When ScAl6BN8 (P3m1, #156) is calculated with rev-vdW-DF2 (remark: doubtful: it includes the strain energy of another functional's geometry), the E_f is -1.4 eV atom⁻¹.